| Formula | Symmetry | Theory | Volume [Å³ per atom] |
|---|---|---|---|
| Pt4Co3W2 | C2/m | PET-OMat-S (machine-learned potential) | 14.0 |